Computed values

crystal	system	method	remark	classical electron capture barrier at charge -1 from the configuration coordinate diagram [eV]	Marcus barrier for electron capture in charge state -1 [eV]
4H-CSi	(Mg_Si + V_Si) complex, on the quasi-cubic site of Si and the quasi-cubic site of Si, net spin 1 μB at charge -1 and 2 μB at charge -2, in a metastable form at charge -2	DFT-r2SCAN	the same atoms are lower as another defect; may be a broken-symmetry spin state; the spin is unsure; the pair isn't bound at some charges; one vibration describes it poorly; such barriers missed their lab check, and real ones can be far lower	1.95	0.62